Relaxed structures from a DFT study of the reaction AlCl3* → AlCl2* + Cl* on Al/Rh-terminated RhAl(110) precovered with 5.9 Cl per nm²

They can include metastable forms and reference structures, such as a clean host or a free molecule. Learned potentials proposed many of the starting structures, and made any amorphous part.

A slab (Al32Cl6Rh32), relaxed in rev-vdW-DF2 with the first 32 atoms held:
70
Lattice="10.3569 0 0 -3.4523 9.7646 0 0 0 22.5" pbc="T T F"
Rh 0.863 1.221 6
Al 3.452 1.221 6
Rh 6.042 1.221 6
Al 8.631 1.221 6
Al 0 3.662 6
Rh 2.589 3.662 6
Al 5.178 3.662 6
Rh 7.768 3.662 6
Rh -0.863 6.103 6
Al 1.726 6.103 6
Rh 4.315 6.103 6
Al 6.905 6.103 6
Al -1.726 8.544 6
Rh 0.863 8.544 6
Al 3.452 8.544 6
Rh 6.042 8.544 6
Al 0 0 8.114
Rh 2.589 0 8.114
Al 5.178 0 8.114
Rh 7.768 0 8.114
Rh -0.863 2.441 8.114
Al 1.726 2.441 8.114
Rh 4.315 2.441 8.114
Al 6.905 2.441 8.114
Al -1.726 4.882 8.114
Rh 0.863 4.882 8.114
Al 3.452 4.882 8.114
Rh 6.042 4.882 8.114
Rh -2.589 7.324 8.114
Al 0 7.324 8.114
Rh 2.589 7.324 8.114
Al 5.179 7.324 8.114
Rh 0.86 1.23 10.222
Al 3.446 1.229 10.225
Rh 6.029 1.228 10.207
Al 8.63 1.211 10.226
Al -0.013 3.662 10.23
Rh 2.575 3.669 10.202
Al 5.181 3.665 10.221
Rh 7.787 3.661 10.188
Rh -0.878 6.112 10.232
Al 1.72 6.085 10.223
Rh 4.325 6.096 10.224
Al 6.909 6.112 10.244
Al -1.724 8.544 10.212
Rh 0.88 8.533 10.192
Al 3.45 8.539 10.208
Rh 6.042 8.548 10.192
Rh 2.576 0.003 12.184
Rh 4.367 2.408 12.233
Rh 9.404 2.445 12.227
Rh 0.882 4.808 12.222
Rh 6.083 4.857 12.226
Rh 2.527 7.347 12.194
Rh 4.342 9.677 12.203
Rh -2.618 7.407 12.263
Al 6.89 2.432 12.386
Al 3.445 4.863 12.404
Al 0.05 7.306 12.413
Al 5.213 7.297 12.434
Al 5.168 0.002 12.48
Al 10.342 0.012 12.461
Al 1.747 2.438 12.513
Al 8.593 4.923 12.514
Cl 3.753 6.38 14.289
Cl -1.127 8.1 14.279
Cl 6.496 0.296 14.388
Cl -0.193 1.241 14.399
Cl 3.119 2.639 14.419
Cl -0.431 4.841 14.408
